Calculated properties

Crystal & Space group & Case & Functional & Remark & Result & measured \\
\hline
rock-salt tin telluride & Fm-3m, cubic & neutral tellurium vacancy defect (Vac_Te), supercell of 32 atoms & r2SCAN meta-GGA & - & calculated largest gap near EF 0.314 eV; calculated occupied-unoccupied gap 0.314 eV & undoped SnTe (NaCl type, Fm-3m): band gap = 0.18 eV (300 K) \\
SnSi3CGe3 & Cm, monoclinic & - & PET-MAD-S 1.6 (machine-learned potential) & - & bulk elastic modulus 87 GPa & - \\
beta-germanium nitride & P6_3/m, hexagonal & (0001) surface plane, film 7.7 angstroms in thickness & DFT (PBE) & - & calculated E_gap 0.82 eV & - \\
Cd5MgS5Se & P31m, trigonal & (10-10) surface plane, film 12.4 angstroms in thickness & r2SCAN+D3(BJ)-ATM & - & calculated E_gap 2.27 eV & - \\
diamond-cubic Ge & Fd-3m & - & DFT (PBEsol) & - & bulk elastic modulus 68 GPa & bulk modulus = 75 GPa (4-coordinated) \\
Ti2PbBiO6 & R3 & sheet, 1 layer & rVV10 & - & ΔEf -2.25 eV per atom & - \\
ilmenite cadmium metastannate & - & - & DFT (PBE) & doubtful & calculated E_gap 0.93 eV & band gap = 3.07 eV (ilmenite) \\
Li2PdIn intermetallic & F-43m, cubic & gallium-for-indium substitution (Ga_In), on 1 of 8 sublattice sites & PW91 & doubtful: it includes the strain energy of another functional's geometry & substitution energy E_sub -0.16 eV & - \\